Computed values

r2SCAN run on Nb6Cr5Mn [Immm] finished: field gradient Vzz (Mn) = 0.06 ×10²¹ V/m², field gradient's asymmetry (Mn) = 0.85, quadrupole coupling size (Mn) = 0.490 MHz, highest NQR line (Mn) = 0.133 MHz
r2SCAN+rVV10 run on SrCaAuBi [F-43m] finished: electron effective mass = 0.15 m_e